Simulation summary

## PdNiTe (palladium nickel telluride) in Pnma, No. 62
LDA results
remark: doubtful: it includes the strain energy of another functional's geometry
ΔHf: -0.16 eV/atom

## CuBO2 in I-42d, No. 122
SevenNet-0+D3(BJ) (machine-learned potential) results
ΔHf: -1.49 eV/atom

## Ta4SnC2P in P-6m2
r²SCAN+SOC results
remark: doubtful: it includes the strain energy of another functional's geometry
ΔHf: -0.64 eV/atom

## IrCs2Cl4I2 in I4/mmm, No. 139
LDA results
remark: doubtful: it includes the strain energy of another functional's geometry
ΔHf: -1.56 eV/atom